Calculated properties

Compound; System; Theory; Remark; Result
a stack of HfSiO4 on Si(001); interface 2, the lower (001) face of Si against HfSiO4; TASK; "one small model of the interface; the same calculation in HSE06 missed its lab check"; "ΔEV = EV(Si) − EV(a-HfSiO4) 3.09 eV; CBO, CBM of a-HfSiO4 minus CBM of Si 1.62 eV"
InGaZnO4 in a low-density amorphous state at 5.24 g/cm³; O atom (bonded to 1 In, 1 Ga and 2 Zn at 1.90 to 2.13 Å), defect-free, quenched sample 4; LAK on r²SCAN geometries; "such values missed their lab check; a learned potential made the glass"; oxygen-17 quadrupolar coupling C_Q 1.49 MHz